| formula | symmetry | method | remark | highest zone-center phonon frequency [cm⁻¹] |
|---|---|---|---|---|
| Eu2Cu6P5 | I4/mmm | r²SCAN | without LO-TO splitting | 363 |
| Ba₂LaF₈ | Immm, orthorhombic | r²SCAN | has imaginary modes; without LO-TO splitting | 393 |
| CaInAlS4 | Cmcm | r²SCAN | without LO-TO splitting | 467 |
| FeIn₂TeO₈ | Cmmm, orthorhombic | r2SCAN+U | without LO-TO splitting | 782 |